Simulation summary

Ag₆AsPO₈ (R3); HSE06 (remark: doubtful); volume per atom 14.4 A^3/atom
Ag₂PbGeO₄ (I222), pressurized to 16 GPa; DD-RSH-CAM; calculated band gap 2.44 eV
SnLaSbO₆ (P-31c); HSE06; ΔHf -2.25 eV atom⁻¹
C₈H₆ClN (P-1); optB88-vdW; calculated minimum direct band gap 3.621 eV